Calculated properties

Pd2SeS3 (P21) by DFT-r2SCAN -> calculated minimum direct band gap 1.112 eV
rhombohedral ordered K<sub>2.5</sub>Li<sub>0.5</sub>Sb (R-3m, #166) by DFT-HSE06 -> calculated minimum direct band gap 1.239 eV
tetragonal AuCuRb<sub>2</sub>Cl<sub>2</sub>Br<sub>4</sub> (I4/mmm, #139) by DFT-HSE06 -> calculated minimum direct band gap 0.862 eV, directionally averaged hole effective mass (harmonic mean) 0.283 mₑ
orthorhombic ZnCa<sub>2</sub>O<sub>3</sub>(100) surface (Cmc2<sub>1</sub>, #36), film thickness 11.2 Å by DFT-r2SCAN -> calculated minimum direct band gap 2.508 eV
InSbTe2 (R-3m), (10-10) surface, 6.4 Å film by DFT-HSE06 -> calculated minimum direct band gap 0.431 eV
monoclinic PtSn<sub>2</sub>S<sub>6</sub> (C2/m, #12) by r2SCAN+rVV10 -> calculated minimum direct band gap 1.737 eV
monoclinic Bi<sub>4</sub>ScSbTe<sub>9</sub> (Cm, #8), free-standing 2D crystal, thickness 1 layer by r2SCAN+D3(BJ) -> calculated minimum direct band gap 1.464 eV
orthorhombic Al<sub>3</sub>PAsSb (C222<sub>1</sub>, #20) by DFT-HSE06 -> calculated minimum direct band gap 1.845 eV
monoclinic HgCsFCl<sub>2</sub>(010) surface (P2<sub>1</sub>/m, #11), film thickness 6.7 Å by DFT-r2SCAN (remark: doubtful: the cells may differ in a second way, such as a distortion that only some of them made, so their differences needn't come from the stated change) -> calculated minimum direct band gap 3.390 eV
Pb4SSeTe2(010) (Cm, monoclinic), 4.4 Å film by DFT-PBEsol -> calculated minimum direct band gap 1.258 eV
monoclinic Zn<sub>3</sub>CdS<sub>2</sub>Se<sub>2</sub>(010) surface (Cm, #8), film thickness 7.9 Å by DFT-HSE06 -> calculated minimum direct band gap 2.954 eV
rhombohedral HfS<sub>2</sub> (R-3m, #166), free-standing 2D crystal, 2L by rVV10 -> calculated minimum direct band gap 1.997 eV